Crystal; Space group; Case; Theory; Remark; Result
ZrTiSe4; P2/m; sheet, 1 layer; PBE+D3(BJ); doubtful; DOS near EF (about ±0.2 eV) 0.169 states/eV per atom
w-BN; P6_3mc, #186; neutral nitrogen vacancy, supercell of 48 atoms; DFT (r2SCAN); -; "total spin magnetic moment of the cell 1 μB; highest spin moment of any atom 0.218 μB"
TiTaAl6; P4/mmm, #123; substitutional lead on the aluminum site (next to 8 Al and 4 Ta), 1/24 substitution; SevenNet-0 (machine-learned potential); -; substitutional energy 2.1 eV
GaAs; -; neutral gallium on the arsenic site, supercell of 54 atoms; DFT (PBE); -; "mean outward NN displacement Δr around the defect -0.011 Å; maximum displacement of a host atom from its unrelaxed position 0.011 Å"
MgCd2Zn3O6; Cm, #8; -; DFT (PBEsol); -; reciprocal of the direction-averaged inverse hole effective mass 0.352 mₑ
PbBrI; R3m; sheet, 2 layers; HSE06@PBE; doubtful; electron affinity 3.6 eV
YNbPd; I4mm, #107; -; DFT (PBEsol); -; bulk modulus 90 GPa
Ba2ScTaS6; R-3, #148; (11-20) surface, 14.1 Å thick film; DFT (PBEsol); -; valence band maximum below the vacuum level 5.9 eV